DFT results

compound & space group & case & functional & remark & formation energy relative to that of interstitial C next to a vacancy of Ru [eV] \\
\hline
tetragonal Ru$_{2}$Al$_{3}$ & I4/mmm, #139 & C at a vacancy of Al near Al on Ru's site & DFT-r2SCAN & not checked against measurements & -0.44 \\